First-principles data

LAK predicts that orthorhombic BaHgGeSe₄ (Ama2) (+1.8% shear strain between [001] and [010]) has a m_h* (harmonic average over directions) of 0.803 m_0.
PET-OMAD-S+D3(BJ) (machine-learned potential) gives tetragonal niobium monophosphide (I4₁md) (at 6 GPa) a volume per atom of 15 Å³/atom.
LDA predicts that Sc3In2N5 (Immm) (at 5 GPa) has a longest N bond length in the first coordination shell of 2.283 Å and a volume change of -2.220 %.
PET-MAD-S 1.6 (machine-learned potential) gives rhombohedral MgSiPAs (R3m) (+3% biaxial strain in the (0001) plane) a strain-induced change in total energy of 13.22 meV/atom and an average in-plane stress (tensile positive) of 3.005 GPa.